DFT results

We ran LAK on a stack of amorphous HfO2 between Ru(0001) electrodes (interface 1) (remark: one small model of the interface; the same calculation in HSE06 failed its lab check) and found that its ΦBn = EC(oxide) − EF(metal) is 1.93 eV.
We ran PBEsol on Gd,Nb-codoped polar orthorhombic HfO2 (Pca2₁) with 3.12% Gd and 3.12% Nb on the cation sites (σ = 0, Hf30GdNbO64 SQS (one configuration), monodomain, direction 1 = longest axis, direction 3 = +P defined from the fluorite structure) (remark: not checked against measurements) and found that its C11 is 379 GPa, its C22 is 392 GPa, its C33 is 380 GPa, its C23 is 130 GPa, its C13 is 115 GPa and its C12 is 149 GPa.
When the etch step *HfBr2 + HBr(g) → *HfBr2-Br + H (on 1 O) (HBr splitting its H-Br bond; once the site has reacted with 2 HBr) on clean m-HfO2(001) (surface unit cell of 1.06 nm²) is calculated with HSE06-D3(BJ)//r2SCAN+rVV10 (remark: not checked against measurements; the surface is metastable, as it has a lower form), the adsorption energy before reaction (negative if bound) is -0.39 eV.
When gaseous SnCl(NH2)⁺ (doublet, cation of: amidochlorotin) is calculated with ωB97X-D3(BJ), the internuclear separation R(Sn–Cl) is 2.291 angstrom, the internuclear separation R(Sn–N) is 2.369 angstrom and the Cl–Sn–N angle is 86 deg.